Simulation summary

Crystal	Space group	System	Method	Longest Al–neighbour distance in the first coordination sphere [Å]	Strain component in the direction normal to (001) [%]
ScGaAl2N4	Pmm2	-1% biaxial strain in the (001) plane	r²SCAN	1.916	1.188